Calculated properties

HSE12s run on Sr2Ag2NiO2Se2 in I4/mmm, neutral Ag vacancy, 36-atom cell (remark: doubtful: the run may have ended in a false, metastable or unconverged electronic or spin state) finished: M_tot per cell = 2.06 μB, maximum site-projected spin moment = 1.744 μB
r2SCAN+D3(BJ)-ATM run on 3R-copper indium oxide, oxygen-site silicon, 1 in 26 finished: M_tot per cell = 2 μB, maximum site-projected spin moment = 0.293 μB
DFT-LDA run on AlGaMgO4 in Cm, #8, neutral antisite magnesium on the gallium sublattice, 28-atom cell finished: M_tot per cell = 0.995 μB, maximum site-projected spin moment = 0.197 μB
DFT-LDA run on wurtzite GaAs in P63mc, Ni substituting for Ga, 1 in 18 (remark: doubtful: the moment doesn't fit the electron count, so bands are partly filled on this k-mesh) finished: M_tot per cell = 0.871 μB, maximum site-projected spin moment = 0.379 μB
r²SCAN run on ilmenite nickel(II) titanate in R-3, #148, titanium-site manganese, 25% Mn (remark: not the ground state) finished: M_tot per cell = 11 μB, maximum site-projected spin moment = 2.731 μB
HSE run on Ba3OSb2 in Pbam, #55, antimony-site silicon (site 1 of 2), 1 in 16 finished: M_tot per cell = 1 μB, maximum site-projected spin moment = 0.277 μB
GGA-PBEsol run on chalcopyrite-type zinc tin antimonide, tin-site vanadium, 10% V (remark: doubtful: the moment doesn't fit the electron count, so bands are partly filled on this k-mesh) finished: M_tot per cell = 1.75 μB, maximum site-projected spin moment = 1.830 μB
BEEF-vdW run on Sc5CuS8 in F-43m, neutral Sc vacancy (6-fold site), 28-atom cell (remark: doubtful: the moment doesn't fit the electron count, so bands are partly filled on this k-mesh) finished: M_tot per cell = 0.638 μB, maximum site-projected spin moment = 0.118 μB
vdW-DF2 run on SrHF (strontium hydride fluoride) in P4/nmm, #129, fluorine-site oxygen, 1 in 8 (remark: doubtful: the moment doesn't fit the electron count, so bands are partly filled on this k-mesh) finished: M_tot per cell = 0.531 μB, maximum site-projected spin moment = 0.144 μB
r²SCAN run on LiCaMgSiN3 in C2/m, C substituting for N (4-fold site), 1 in 12 finished: M_tot per cell = 1 μB, maximum site-projected spin moment = 0.377 μB
GGA-PBEsol run on kyanite (Al2O5Si), silicon-site beryllium (site 1 of 2), 1 in 4 finished: M_tot per cell = 2 μB, maximum site-projected spin moment = 0.357 μB
EV93 run on L12 CrPt3 in Pm-3m, #221, chromium-site silver, 1 in 8 (remark: doubtful) finished: M_tot per cell = 18.23 μB